Calculated properties

Within DFT-r2SCAN, an O3≡Ge• dangling bond near the GeO2/Ge(110) interface (2.0 Å into the amorphous GeO2 from interface 2, total charge 0, reaction: Ge• + H2 → Ge-H + H) (remark: one path at one site in one model; an end point may not be fully relaxed; the end is hardly a minimum; only H's modes are counted; not checked against measurements) is found to have a ZPE(TS) − ZPE(initial state), H isotope of -0.097 eV, a ΔE_ZPE‡ (forward, D) of -0.069 eV, a ZPVE correction to the reverse reaction barrier with H of -0.008 eV, a ZPE(transition state) − ZPE(final state) for deuterium of -0.006 eV, a zero-point energy of the products minus that of the reactants, with hydrogen of -0.089 eV and a reaction-energy shift from zero-point motion for ²H of -0.063 eV.

A complex of Nb on the Hf site and Si on the Hf site in baddeleyite-type hafnium oxide (net spin 1 μB at charge 0 and 2 μB at charge -1, in a metastable form at charge -1) was studied in HSE06 + one-dimensional multiphonon theory (remark: such values missed their lab check badly, and real capture can be far faster), where its electron capture cross-section σ_n at 300 K via direct multiphonon emission, defect charge q = 0 before capture equals 7e-15 cm², its electron capture cross-section σ_n at 150 K via direct multiphonon emission, defect charge q = 0 before capture equals 1.1e-14 cm², its electron capture cross-section σ_n at 450 K via direct multiphonon emission, defect charge q = 0 before capture equals 5.2e-15 cm², its electron capture coefficient C_n at 300 K by direct multiphonon capture, initial charge state 0 equals 6.6e-08 cm³/s and its E_σ for electron capture near 300 K, initial charge state q = 0 equals -0.02 eV.

A complex of S on the O site and Zn on the Ga site in β-gallium oxide (C2/m, monoclinic) (charge 0, spin 1/2, on the Ga site with 4 O at a mean 1.84 Å and the O site with 3 Ga at a mean 1.91 Å, about Cs symmetry, nucleus: Ga with 4 O at 1.83 to 1.88 Å, 3.21 Å from the atom with the most spin, mean of 2 alike) was studied in r²SCAN on HSE06 geometries (remark: this charge is never the stable one), where its ⁶⁹Ga quadrupole coupling constant equals 16.8 MHz and its spin density integrated over the atom's Voronoi cell equals 0.000 electrons.

A Zn atom (bonded to 4 O; 3.71 Å from the defect) at an O vacancy holding one H (charge -1; as H on metal; the missing O was bonded to 3 Ga; nearest metals Ga at 1.9 Å, Ga at 2.0 Å, Ga at 2.5 Å, Ga at 2.9 Å and Zn at 3.0 Å) in amorphous Ga-Zn oxide (Ga:Zn = 5:1) was studied in HSE06 on r²SCAN geometries (remark: such values missed their lab check; a learned potential made the glass; metals trap two of the electrons; includes a lasting rearrangement of the glass), where its ⁶⁷Zn C_Q equals 27.5 MHz.

A C atom (in C2H4; bonded to 2 H and C, and to Pt of the surface; one of 2 alike) of the adsorbed product of the step Et* → CH2=CH2* + H* (earlier: Et is adsorbed alone) on Pt(111) (clean surface) (coverage 0.94 per nm²) was studied in RPBE ΔSCF on r²SCAN+rVV10 geometries (remark: the program warned about the relaxation's electronic state; the product may have lower forms), where its C 1s BE (vs. E_F, one-point calibration to experiment) equals 283.37 eV.

Hydrogen interstitial at the P-core 30-degree Shockley partial in gallium phosphide (F-43m, cubic) (Burgers vector 1/6⟨112⟩, line along ⟨110⟩, glide plane (111), core structure: glide set, with its core atoms paired along the line, one defect per 15.4 Å of line) was studied in HSE06 on r²SCAN geometries (remark: the same calculation in r2SCAN missed its lab check in Si; includes the potential of a charged line, which depends on the cell), where its binding energy to the dislocation (positive = attractive) for a mid-gap Fermi level, charge state -1 at the core and +1 in the bulk equals 1.74 eV, its dislocation binding energy of the defect with charge +1, positive if attractive equals 0.32 eV and its dislocation binding energy of the defect with charge -1, positive if attractive equals 2.12 eV.

Within DFT-PBEsol, the band of the bend of OH bonded to Si (mixed with the Si-O stretch of OH bonded to Si; motion of the slab's own bonds; the higher in wavenumber of 2 such; one mode per cell) at the reacting site before the step O-MoOCl3* + NH3 → O-MoOCl2(NH2)* + HCl (earlier: MoOCl4 binds at O-H and loses Cl as HCl) on α-cristobalite SiO2(101) with 4.9 single silanols per nm² (1.6 nm² cell) (remark: such values missed their lab check in r2SCAN+rVV10) is found to have a harmonic vibrational wavenumber ν̃ of 942 cm⁻¹.

Within binary-encounter-Bethe (BEB) theory on G0W0 levels//ωB97X-D3(BJ), gaseous As(tBu)Cl2 (name: (tert-butyl)dichloroarsine) (remark: not checked against measurements) is found to have a total electron-impact ionization cross section at 70 eV of 22.4 Å², a total electron-impact ionization cross section at 100 eV of 21.4 Å², a total electron-impact ionization cross section at 200 eV of 16.5 Å², a total electron-impact ionization cross section at 500 eV of 9.42 Å² and a total electron-impact ionization cross section at 1000 eV of 5.64 Å².